{"compound": "CH4 adsorbed on the Rh (111) facet", "method": "rev-vdW-DF2", "remark": "this method missed its lab check on binding energies", "adsorption Gibbs free energy ΔG_ads(T, p) at T = 200 °C and p = 10 Pa, harmonic approximation [eV]": 0.65, "adsorption Gibbs free energy ΔG_ads(T, p) at T = 300 °C and p = 10 Pa, harmonic approximation [eV]": 0.80, "adsorption Gibbs free energy ΔG_ads(T, p) at T = 400 °C and p = 10 Pa, harmonic approximation [eV]": 0.95}